Q: What does PBE0-D3(BJ)/SMD//B3LYP-D4 give for the reaction of H₃PO₄ with Zr(OH)₃–OZr(OH)₃ (model compound for ZrO₂) that cleaves the Zr–O linkage in aqueous solution (3 further explicit waters, etchant at 1 mol/L, a path on which the metal first binds the new group) (remark: this method missed its lab check; includes the metal's uptake of water; the metal may hold too few waters; forms with a further bridge, which can be much lower, were left out)?
A: The ΔG(separated reactants → TS2) at 25 °C (H transfer) is -89.7 kJ/mol and the free energy of the third transition state (Zr-O bond breaking) with respect to the isolated reactants at 25 °C is -64.4 kJ/mol.

Q: What does ωB97M-V/SMD//B3LYP-D4 give for the aqueous cleavage of the Al-As bond of Al(OH)2(H2O)-AsH2 (a cluster model of AlAs) by water (3 further explicit waters, in pure water, hydrolysis) (remark: this method missed its lab check; in ωB97M-V/SMD it lies below a neighboring minimum, so is no barrier from that side; includes the metal's uptake of water; the metal may hold too few waters)?
A: The ΔG(separated reactants → TS2) at 25 °C (H transfer) is 1.8 kJ/mol.

Q: What does ωB97M-V/C-PCM//B3LYP-D4 give for the aqueous cleavage of the Sc-N bond of ScCl2(H2O)-NHSc(OH)2(H2O) (a cluster model of ScN) by HF with H3O⁺ (3 further explicit waters, etchant at 1 mol/L, its parts already together, a path on which the metal first binds the new group) (remark: this method missed its lab check; no saddle was found, so a constrained structure stands in for it; a structure keeps a stray imaginary mode; includes the metal's uptake of water; the metal may hold too few waters; forms with a further bridge, which can be much lower, were left out)?
A: The ΔG_TS2 relative to the free reactants (Sc-N breaking, T = 25 °C) is -162.7 kJ/mol.

Q: What does PBE0-D3(BJ)/SMD//B3LYP-D4 give for the aqueous Si(GeH₃)(OH)₂-GeH₃ + F⁻ reaction (Si–Ge cleavage, SiGe cluster model) (no further explicit waters, etchant at 1 mol/L, associative path) (remark: this method missed its lab check; in ωB97M-V/SMD it lies below a neighboring minimum, so is no barrier from that side; with so few waters the separated reactants lie too high, so the etchant seems too reactive)?
A: The ΔG_TS2 relative to the free reactants (Si-Ge breaking, T = 25 °C) is -53.9 kJ/mol.

Q: What does r²SCAN-D4/SMD//B3LYP-D4 give for the aqueous cleavage of the Si-O bond of Si(OH)F2-OH by HF2⁻ with NH4⁺ (3 further explicit waters, etchant at 1 mol/L, its parts already together, associative path) (remark: this method missed its lab check; in ωB97M-V/SMD it lies below a neighboring minimum, so is no barrier from that side)?
A: The ΔG(separated reactants → TS2) at 25 °C (H transfer) is -6.5 kJ/mol.